Simulation summary

VCo in Pm3̄m by DFT (r2SCAN) -> volume 12 Å³ per atom